amorphous SiO2 surface with an OH density of 4.1 nm⁻², pyridine adsorbed, lateral cell area: 1.45 nm² by r²SCAN+rVV10 (remark: one patch of a glass that a learned potential made; the slab has a lower form) → difference in cell dipole moment, after minus before adsorption (positive if its positive end points outward) 0.06 e Å, ZPE correction to E_ads 0.03 eV, entropy change on adsorption (harmonic approximation, 250 °C, 1 bar) -164 J/(mol K)
InGaZnO4 (amorphous, quench rate = 3 K/ps), O atom (bonded to 3 In and 1 Ga at 1.84 to 2.31 Å), quenched structure 8, no defects by r²SCAN with semicore states (remark: such values missed their lab check; a learned potential made the glass) → ¹⁷O C_Q 2.29 MHz
amorphous Ga2O3 (a-Ga2O3), O atom (bonded to 3 Ga at 1.81 to 2.02 Å), quenched structure 2, no defects by r²SCAN with semicore states (remark: such values missed their lab check; a learned potential made the glass) → ¹⁷O C_Q 4.61 MHz
Σ57 (445)[1-10] symmetric tilt grain boundary in CsCl-type RuAl by r2SCAN meta-GGA (remark: not checked against measurements) → W_sep (work of separation) 4.11 J m-2